DFT results

According to DFT-r2SCAN, Ga<sub>3</sub>BP<sub>4</sub> (Amm2) has a directionally averaged hole effective mass (harmonic mean) of 0.314 m0, an arithmetic mean of the Voigt and Reuss shear moduli of 50.17 GPa, a Young's modulus E in the Hill approximation of 127.1 GPa, an energy of mixing ΔE<sub>mix</sub> (reference states: GaP and BP, both in space group P42/mnm) of 156.9 meV atom⁻¹, a polycrystalline Poisson's ratio ν (Hill average) of 0.267 and a H<sub>V</sub> (empirical estimate) of 7.576 GPa. According to r²SCAN+rVV10, Pb<sub>5</sub>S<sub>2</sub>I<sub>6</sub> (C2/m) has a directionally averaged hole effective mass (harmonic mean) of 0.769 m0. At the DFT-HSE06 level, MgHg2Se2S (P1) shows a directionally averaged hole effective mass (harmonic mean) of 0.250 m0 and an energy of mixing ΔE<sub>mix</sub> (reference states: MgHg<sub>2</sub>S<sub>3</sub> and MgHg<sub>2</sub>Se<sub>3</sub>, both in space group Cm) of 0.538 meV atom⁻¹. According to DFT-r2SCAN, CdSnO<sub>3</sub> (cadmium metastannate) (P2<sub>1</sub>/m) (remark: doubtful) has a directionally averaged hole effective mass (harmonic mean) of 1.010 m0. According to r²SCAN+D3(BJ), a sheet of Al2S2Se (C2/m) (1 layer) (remark: doubtful) has a directionally averaged hole effective mass (harmonic mean) of 0.430 m0. At the DFT (LDA) level, Cs<sub>2</sub>ZnSnSe<sub>4</sub> (cesium zinc tin selenide) (I-42m) shows a directionally averaged hole effective mass (harmonic mean) of 0.524 m0, an arithmetic mean of the Voigt and Reuss shear moduli of 13.94 GPa, a Young's modulus E in the Hill approximation of 35.78 GPa, a C<sub>11</sub> of 45.66 GPa, a C<sub>12</sub> of 15.53 GPa and a C<sub>13</sub> of 10.99 GPa. According to r²SCAN+D3(BJ)-ATM, SnCs<sub>2</sub>Cl<sub>2</sub>At<sub>2</sub> (I4/mmm) has a directionally averaged hole effective mass (harmonic mean) of 0.307 m0. At the DFT-PBEsol level, ordered Cd<sub>0.4</sub>Hg<sub>0.4</sub>Zn<sub>0.2</sub>S (Cm) shows a directionally averaged hole effective mass (harmonic mean) of 0.164 m0.